First-principles data

At the r²SCAN+rVV10 level, a (111)-oriented surface of La3NTe3 [C2/m] shows a specific surface energy of 0.65 J m-2.

At the r2SCAN level, a (010)-oriented surface of Ca2AgIO6 [Pnnm] shows a specific surface energy of 0.89 J m-2.

According to r²SCAN+U+rVV10, a (1-10)-oriented surface of CuPd(HCO3)(NO3)3 [P-1] (remark: perhaps lowered by a distortion) has a specific surface energy of 0.58 J m-2.

At the r²SCAN+rVV10 level, a (100)-oriented surface of NaNbS6 [Cc] shows a specific surface energy of 0.31 J m-2.

At the r2SCAN level, the (001) surface of Cu3VSe4 [Fmm2] shows a specific surface energy of 0.25 J m-2.

According to r2SCAN, a (110)-oriented surface of kesterite Cu2ZnSiTe4 (remark: may be polar) has a specific surface energy of 0.42 J m-2.

At the r²SCAN+rVV10 level, the (010) surface of FeW4(N2)2(N3)22Br [P1] shows a specific surface energy of 0.10 J m-2.

At the PBEsol level, a (001)-oriented surface of MgRhAl [Imm2] shows a specific surface energy of 0.95 J m-2.